VC (Fm-3m); PBEsol on rescaled r²SCAN geometries (remark: run without spin, though r2SCAN would give the crystal moments); formation energy per atom: -0.53 eV/atom [experiment: formation enthalpy -24.35 kcal/mol (298 K, sample of questionable purity and stoichiometry, combustion calorimetry)]